DFT results

| Crystal | Space group | System | Method | Remark | Result |
|---|---|---|---|---|---|
| gaseous Re(OH)2 | - | name: dihydroxorhenium | binary-encounter-Bethe (BEB) theory on Hartree-Fock orbitals with an ωB97M-V threshold | not checked against measurements; its ionization threshold is unsure; Hartree-Fock's electronic state may differ from DFT's; a ground state's spin is unsure | total ionisation cross section σ_ion for 10 eV electrons 0.189 Å²; total ionisation cross section σ_ion for 12 eV electrons 0.588 Å²; total ionisation cross section σ_ion for 15 eV electrons 1.46 Å²; total ionisation cross section σ_ion for 20 eV electrons 3.22 Å²; total ionisation cross section σ_ion for 30 eV electrons 5.79 Å²; total ionisation cross section σ_ion for 50 eV electrons 7.92 Å² |
| Ti2AlC | P63/mmc | Ru migration by the vacancy mechanism, on Al's site, paired with a vacancy of Al | RPBE on r²SCAN geometries | the same calculation in r2SCAN missed its lab check; a lower path may be missing | diffusion activation energy at constant vacancy concentration 0.55 eV |
| rock-salt ZnO co-doped with 8.33 at.% Li and 8.33 at.% Ga (cation basis) | - | fully relaxed, single Zn40Li4Ga4O48 SQS | PBEsol | the same calculation in r2SCAN+rVV10 missed its lab check | energy relative to the wurtzite-type (B4) structure 152.4 meV per formula unit |
| planar-constrained hexagonal h-GaN with 8.33% of the cations replaced by Ca and 8.33% by Ge | - | fully relaxed, single Ga40Ca4Ge4N48 SQS | r²SCAN | the same calculation in HSE06 missed its lab check | calculated energy band gap (counting any defect levels) 1.5 eV |
| the gas-phase dissociative ionization e⁻ + InMe3(OH2) → InMe2(OH2) + CH3⁺ + 2 e⁻ | - | - | B2GP-PLYP-D3(BJ)//ωB97X-D3(BJ) | not checked against measurements | thermochemical threshold Eth(0 K) 12.51 eV |
| amorphous phase of In-Ga-Zn-O with 2:2:1 cation stoichiometry | - | O atom (bonded to 1 Ga and 2 Zn at 1.84 to 1.95 Å), defect-free quenched configuration #5 | HSE06 on r²SCAN geometries | such values missed their lab check; a learned potential made the glass; the sign means little, as η is near 1 | ¹⁷O NMR quadrupolar coupling parameter C_Q -3.64 MHz |
| a-Si3N4 (NH2: 4.3 nm⁻², NH: 4.3 nm⁻²) after Mo(cht)(CO)3(g) → Mo(cht)(CO)2(ads) + CO(g) | - | reaction Mo(cht)(CO)2* + H2 → Mo(cht)(CO)2(H2) (which leaves the surface), 1.16 nm² periodic slab, gas held at 10 Pa | transition-state theory on r²SCAN+rVV10 | not checked against measurements; a lower path may exist; its edge-sharing tetrahedra may be unusually reactive; one patch of a glass that a learned potential made; the slab has a lower form | activation energy of the reaction from the adsorbed state, from the local Arrhenius slope at 250 °C 1.01 eV; log10 of the pre-exponential factor for the reaction from the adsorbed state in s⁻¹ at 250 °C 12.0; log k (base 10, k in s⁻¹) for the surface reaction from the adsorbed state at 250 °C 2.3; log10 of the back-reaction rate constant in s⁻¹ at 250 °C 9.1; base-10 logarithm of the reactive sticking coefficient, 250 °C -10.9 |
| Si3Ge (P-4m2) with C on 6.25% of the Ge sites (7.5×10²⁰ cm⁻³) | - | ordered alloy, periodic array of neutral dopants, at the undoped r2SCAN lattice, no spin-orbit coupling | LAK on r²SCAN geometries | not checked against measurements | v_doped/v_undoped (conduction band velocity, supercell folding corrected, at the filling level for one electron per dopant) 0.97; spectral weight of the unfolded conduction band at the level corresponding to one electron per dopant 91 %; C character of the conduction band at the Fermi level corresponding to one electron per dopant 1.8 %; projection of the pristine host conduction band onto the atom the dopant replaces, at the Fermi energy assuming one electron per dopant 1.6 % |